DFT results

Crystal  Symmetry  Theory  Remark  E$_{form}$ [eV atom⁻¹]
Mg2Zn3CdSe4Te2  Cm  SCAN+rVV10  doubtful: it includes the strain energy of another functional's geometry  -0.77
Rb$_4$TeHI  I4mm  PET-MAD-S 1.6+D3(BJ) (machine-learned potential)  -  -1.15